DFT results

A C self-interstitial adjacent to vanadium at the Si position in 4H-SiC (4H polytype, charge +2, Cs symmetry, local vibrational mode: the 2nd highest of 3 found about its light atoms, mostly of atoms other than the defect's C, in a phonon gap) was studied in r2SCAN (remark: further local modes may be missing), where its fractional contribution to the mode kinetic energy from one C neighbor 1.47 Å from the defect's C equals 0.55, its modal KE fraction (nearby Si, higher value of 2) equals 0.08, its fraction of the mode's kinetic energy on a nearby Si atom (smaller contribution of 2 such atoms) equals 0.07 and its fractional contribution to the mode kinetic energy from one C neighbor 1.44 Å from the defect's C equals 0.04.
O at the P position in zinc blende InP (charge +1, Td symmetry, local vibrational mode: the only one, 3-fold degenerate, in a phonon gap) was studied in r2SCAN, where its KE(defect O)/KE(mode) equals 0.65.
Sc at the Ga position adjacent to B at the Ga position in wurtzite GaN (charge 0, Cs symmetry, local vibrational mode: the highest of 6) was studied in r2SCAN, where its KE(defect B)/KE(mode) equals 0.50, its normalized kinetic energy distribution (KED) weight in the mode for a neighboring N atom 1.65 Å away from the defect's B equals 0.09, its normalized kinetic energy distribution (KED) weight in the mode for a neighboring N atom 1.64 Å away from the defect's B equals 0.09, its normalized kinetic energy distribution (KED) weight in the mode for a neighboring N atom 1.75 Å away from the defect's B equals 0.06, its normalized kinetic energy distribution (KED) weight in the mode for a neighboring N atom 1.61 Å away from the defect's B equals 0.04 and its angle between the c axis and the displacement of the defect B atom equals 11 degrees.
N on O's site next to interstitial Li in wurtzite ZnO (space group P63mc) (charge 0, Cs symmetry, local vibrational mode: the 5th highest of 6, mostly of atoms other than the defect's N and Li, in a phonon gap) was studied in r2SCAN, where its kinetic energy distribution (KED) fraction for the more strongly contributing of 2 O atoms located 1.91 Å from the defect Li equals 0.59, its fraction of the mode's kinetic energy on an O atom 1.91 Å from the defect's Li (smaller fraction of 2 such atoms) equals 0.21, its fraction of the mode's kinetic energy on a nearby O atom equals 0.03 and its kinetic energy fraction of the mode localized on a Zn neighbor at 2.41 Å from the defect Li equals 0.02.